Simulation summary

At the r2SCAN+rVV10 level, a free-standing wurtzite (P6_3mc) ZnO(0001) slab with 7 cation layers (2×2 periodicity, ion pairs adsorbed at 2 per 36 Å², OH⁻ on the positive side and H⁺ on the negative side) (remark: not checked against measurements) shows a change from the bulk in the spacing between cation layers 1 and 2 (counted from the polarization's positive face) of 0.9 %, a change from the bulk in the spacing between cation layers 2 and 3 (counted from the polarization's positive face) of 0.1 %, a change from the bulk in the spacing between cation layers 3 and 4 (counted from the polarization's positive face) of 0.3 %, a change from the bulk in the spacing between cation layers 4 and 5 (counted from the polarization's positive face) of 0.3 %, a change from the bulk in the spacing between cation layers 5 and 6 (counted from the polarization's positive face) of 0.3 % and a change from the bulk in the spacing between cation layers 6 and 7 (counted from the polarization's positive face) of 0.6 %.
According to r2SCAN+rVV10, a vacuum-separated ZrO₂ (110) slab containing 8 cation planes and constructed from the non-centrosymmetric orthorhombic structure (space group Pca2_1) (P ∥ c, 3 × (O → 2 F) per face, 37 Å² cell) (remark: not checked against measurements; it may have no barrier to the lower form; only metastable) has a change from the bulk in the spacing between cation layers 1 and 2 (counted from the surface, mean of both faces) of 5.5 %, a change from the bulk in the spacing between cation layers 2 and 3 (counted from the surface, mean of both faces) of 2.5 %, a change from the bulk in the spacing between cation layers 3 and 4 (counted from the surface, mean of both faces) of 0.5 % and a change from the bulk in the spacing between cation layers 4 and 5 (counted from the surface, mean of both faces) of -0.8 %.
According to r2SCAN+rVV10, a free-standing (111) film of 5 cation layers cut from non-polar orthorhombic (Pbcn) HfO2 (indexed on a 4.9 × 5.7 × 5.2 Å cell, at -1.5% biaxial strain, bare) (remark: this method missed its lab check; it may have no barrier to the lower form; only metastable) has a change from the bulk in the spacing between cation layers 1 and 2 (counted from the face with the higher vacuum level) of 4.4 %, a change from the bulk in the spacing between cation layers 2 and 3 (counted from the face with the higher vacuum level) of -1.2 %, a change from the bulk in the spacing between cation layers 3 and 4 (counted from the face with the higher vacuum level) of -3.8 % and a change from the bulk in the spacing between cation layers 4 and 5 (counted from the face with the higher vacuum level) of -6.9 %.
At the r2SCAN+rVV10 level, an unsupported 8-cation-layer Hf₀.₅Zr₀.₅O₂ (001) slab cleaved from the tetragonal P42/nmc phase (orientation given in the axes of a 3.6 × 3.6 × 5.2 Å cell, Hf planes alternating with Zr planes, 2 H₂O per surface, in-plane cell area 26 Å²) (remark: not checked against measurements; it may have no barrier to the lower form; sensitive to the arrangement of H; only metastable) shows a change from the bulk in the spacing between cation layers 1 and 2 (counted from the face with the higher vacuum level) of -1.4 %, a change from the bulk in the spacing between cation layers 2 and 3 (counted from the face with the higher vacuum level) of -1.4 %, a change from the bulk in the spacing between cation layers 3 and 4 (counted from the face with the higher vacuum level) of -0.7 %, a change from the bulk in the spacing between cation layers 4 and 5 (counted from the face with the higher vacuum level) of -0.4 %, a change from the bulk in the spacing between cation layers 5 and 6 (counted from the face with the higher vacuum level) of -0.2 % and a change from the bulk in the spacing between cation layers 6 and 7 (counted from the face with the higher vacuum level) of 0.0 %.
According to r2SCAN+rVV10, an isolated (011̄1)-oriented La₂O₃ film with 6 cation layers, taken from the hexagonal P-3m1 structure (2×1 slab supercell, top and bottom each binding 8 H₂O per 55 Å² cell, (hkl) in the 3.9 × 3.9 × 6.1 Å setting) (remark: not checked against measurements) has a change from the bulk in the spacing between cation layers 1 and 2 (counted from the surface, mean of both faces) of 4.2 %, a change from the bulk in the spacing between cation layers 2 and 3 (counted from the surface, mean of both faces) of 2.1 % and a change from the bulk in the spacing between cation layers 3 and 4 (counted from the surface, mean of both faces) of 0.5 %.
At the r2SCAN+rVV10 level, an unsupported 4-cation-layer slab model of the rutile (P42/mnm) GeO₂ (110) surface (2×1 surface unit cell, area 36 Å², NH₃ adsorbed on both sides, 2 on each) (remark: not checked against measurements) shows a change from the bulk in the spacing between cation layers 1 and 2 (counted from the surface, mean of both faces) of 0.1 % and a change from the bulk in the spacing between cation layers 2 and 3 (counted from the surface, mean of both faces) of -0.1 %.